We ran r²SCAN on HSE06 geometries on a Cu-for-Zn substitution next to a F-for-O substitution (Cu_Zn–F_O) in wurtzite ZnO (P6_3mc) (charge +1, spin 1/2, about Cs symmetry, nucleus: Zn with 4 O at 1.96 to 1.97 Å, 3.32 Å from the atom with the most spin, mean of 2 alike) and found that its zinc-67 nuclear quadrupole coupling constant (NQCC) is 3.34 MHz and its spin density integrated over the atom's Voronoi cell is 0.001 electrons.